DFT results

Calculations on the reaction OH* + Hacac → acac* + H2O (Hacac = acetylacetone (enol)) on OH-terminated amorphous SiO2 (4.1 OH nm⁻²) (1.45 nm² cell, gas at 10 Pa) with transition-state theory on HSE06-D3(BJ)//r²SCAN+rVV10 (remark: r2SCAN+rVV10 missed its lab check on sticking probabilities; a higher saddle may lie on the way; one patch of a glass that a learned potential made; the slab has a lower form) yield an Arrhenius activation energy at 250 °C, relative to the adsorbed state of 1.43 eV, a log10 of the first-order rate constant for reaction of the adsorbed species, in s⁻¹, at 250 °C of -2.0, a log10 k_r (reverse reaction, k_r in s⁻¹) at 250 °C of 10.3 and a log10 of the fraction of impinging molecules that react at 250 °C of -9.6.

With transition-state theory on HSE06-D3(BJ)//r²SCAN+rVV10, we obtain for the reaction [C4H7O2]* + Mo(CO)6 → [C4H7O2]Mo(CO)5* + CO at a full inhibitor layer of butanoic acid (bound by nPrCOOH + NH2* → C4H7O2* + NH3; 4.3 per nm²) on a-Si3N4 with 4.3 NH2/nm² and 4.3 NH/nm² (1.16 nm² cell, gas at 10 Pa) (remark: not checked against measurements; its edge-sharing tetrahedra may be unusually reactive; one patch of a glass that a learned potential made; the slab has a lower form; with estimated vibrations) an Arrhenius activation energy at 250 °C, relative to the adsorbed state of 1.40 eV, a log10 of the first-order rate constant for reaction of the adsorbed species, in s⁻¹, at 250 °C of -1.2, a log10 k_r (reverse reaction, k_r in s⁻¹) at 250 °C of 7.4 and a log10 of the fraction of impinging molecules that react at 250 °C of -13.7.